DFT results

With a mean-field microkinetic model on rev-vdW-DF2 (worse than guessing on published processes), we obtain for thermal ALD of Ru on Ru(0001) from Ru(Me-amd)2(CO)2, then HCOOH (doses: 10 Pa for 2 s then 100 Pa for 10 s, with 5 s purges, Me-amd: N,N'-dimethylacetamidinate) (remark: this model missed its lab check; the model has no sink for the precursor's carbon, so any that stays limits growth; no growth of Ru, with solid C favoured; that may be false, as this functional puts deposition too far uphill) a net Ru growth per cycle (100 °C) of 0.00 atoms/nm² and a net Ru growth per cycle (200 °C) of 0.00 atoms/nm². Calculations on thermal ALD of RuSi on Ru/Si-terminated CsCl-type RuSi(110) from Ru(dmbd)(CO)3, then SiCl4, then H2 (doses: 10 Pa for 2 s then 100 Pa for 10 s then 100 Pa for 10 s, with 5 s purges, dmbd: 2,3-dimethylbutadiene) with a mean-field microkinetic model on RPBE//rev-vdW-DF2 (worse than guessing on published processes) (remark: this model missed its lab check; growth from the precursor alone may be false; the model has no sink for the precursor's carbon, so any that stays limits growth; some by-products' volatility is assumed; no growth of RuSi; that may be false, as this functional puts deposition too far uphill) yield a net Ru growth per cycle (400 °C) of 0.00 atoms/nm² and a net Si growth per cycle (400 °C) of 0.00 atoms/nm².